First-principles data

Within r2SCAN+rVV10, the Bi2CdBa2 (100) surface (space group Cmc2_1) (film 10.0 angstroms in thickness) is found to have an E_vac − E_CBM of 3.05 eV.

the VZnO3 (001) surface (space group Pnma) (film 10.1 angstroms in thickness) was studied in hybrid DFT (HSE06) (remark: doubtful), where its E_vac − E_CBM equals 5.75 eV.

Within HSE12s, the (110) surface of PbCO2Cl (space group C2/m) (16.6 Å film) is found to have an E_vac − E_CBM of 2.98 eV.

Within HISS, the (311) face of copper(I) oxide (Cu2O) (space group Pn-3m) (film 5.1 angstroms in thickness) is found to have an E_vac − E_CBM of 4.01 eV. When Cu2O (cuprite, Pn-3m) is measured, the electron affinity is 3.1 eV (300 K, approximate value).

Within HLE16, the ZrKSe2F (010) surface (space group P2_1/m) (film 3.8 angstroms in thickness) is found to have an E_vac − E_CBM of 4.95 eV.

the Yb2OS2 (010) surface (space group P2_1/c) (film 6.7 angstroms in thickness) was studied in hybrid DFT (HSE06) (remark: 4f levels left out), where its E_vac − E_CBM equals 3.25 eV.

the Ga4N3As (010) surface (space group Cm) (film 5.0 angstroms in thickness) was studied in DFT (PBEsol), where its E_vac − E_CBM equals 4.46 eV.

Within DFT (r2SCAN), the Sn2ZnBeAs4 (100) surface (space group I-4) (film 11.4 angstroms in thickness) is found to have an E_vac − E_CBM of 4.01 eV.